Calculated properties

hybrid DFT (HSE06) predicts that ScBi2SeS3Cl in Cm has a shortest distance from Cl to its first shell of neighbours of 3.141 Å and a longest distance from Cl to its first shell of neighbours of 4.140 Å. r2SCAN+D3(BJ) gives C$_{10}$H$_{10}$Cl$_4$N$_2$Pt in #12 a shortest distance from Cl to its first shell of neighbours of 2.307 Å and a longest distance from Cl to its first shell of neighbours of 2.837 Å.